First-principles data

When tetragonal Pd₂PtZr (P4/mmm, no. 123) (spin-orbit: if heavy) is calculated with the bands' velocities (r2SCAN, with PBEsol's spin-orbit correction), the r²SCAN intraband plasma frequency with spin-orbit coupling correction, if any is 2.55 eV.
When rhombohedral HfLuN₂ (R-3m, no. 166) (spin-orbit: if heavy) is calculated with the bands' velocities (r2SCAN, with PBEsol's spin-orbit correction), the r²SCAN intraband plasma frequency with spin-orbit coupling correction, if any is 6.69 eV.
We ran the bands' velocities (r2SCAN, with PBEsol's spin-orbit correction) on Sc2TaReC4 (P63/mmc) (spin-orbit: if heavy) and found that its r²SCAN intraband plasma frequency with spin-orbit coupling correction, if any is 1.97 eV.
When ThSi2 (P6/mmm) (spin-orbit: if heavy) is calculated with the bands' velocities (r2SCAN, with PBEsol's spin-orbit correction), the r²SCAN intraband plasma frequency with spin-orbit coupling correction, if any is 5.40 eV.
We ran the bands' velocities (r2SCAN, with PBEsol's spin-orbit correction) on tetragonal BiLa₅Te₄ (I4/mmm, no. 139) and found that its r²SCAN intraband plasma frequency with spin-orbit coupling correction, if any is 4.12 eV.
We ran the bands' velocities (r2SCAN, with PBEsol's spin-orbit correction) on orthorhombic HfN₃ScTi (Imm2, no. 44) (spin-orbit: if heavy) and found that its r²SCAN intraband plasma frequency with spin-orbit coupling correction, if any is 6.19 eV.
We ran the bands' velocities (r2SCAN, with PBEsol's spin-orbit correction) on ZrSi2-type HfSi₂ (spin-orbit: if heavy) and found that its r²SCAN intraband plasma frequency with spin-orbit coupling correction, if any is 3.85 eV.
When rhombohedral MoOs₃Si₄ (R3, no. 146) (spin-orbit: if heavy) is calculated with the bands' velocities (r2SCAN, with PBEsol's spin-orbit correction), the r²SCAN intraband plasma frequency with spin-orbit coupling correction, if any is 2.56 eV.